According to PBEsol on HSE06 geometries, Cl on C's site next to interstitial O in 4H-SiC (P63mc) (4H polytype, charge 0, spin 1/2, on the quasi-cubic site of C, about Cs symmetry, nucleus: C with 4 Si at 1.85 to 1.89 Å, 1.85 Å from the atom with the most spin, mean of 2 alike) has an A_iso(¹³C) of 55.9 MHz, an axial component b of the carbon-13 hyperfine tensor (A∥ = a + 2b) of 1.58 MHz and a N↑ − N↓ in the atom's Voronoi cell of 0.034 electrons.